Calculations on Na-site Ca in Na2MgH4Se2O10 (No. 2) (1 in 4) with DFT-r2SCAN yield an a of 5.602 Å, a unit cell dimension b of 5.866 Å, a cell length c of 7.269 Å, a doped-site bond distance d_avg, averaged over the 11 nearest neighbours of 2.644 Å and a ΔV_atom/V_atom of 1.163 %.
With DFT-HSE06, we obtain for InBi (No. 64) a D(E) averaged from about 0.4 eV below to about 0.4 eV above EF of 0.502 states/eV per atom.
Calculations on YIrZn (No. 63) with DFT-PBEsol yield a calculated band gap Eg of 0.0 eV.
Calculations on the GaTaO4(1 0 0) surface (No. 33) (8.4 Å film) with HSE12 yield a calculated direct band gap of 4.667 eV.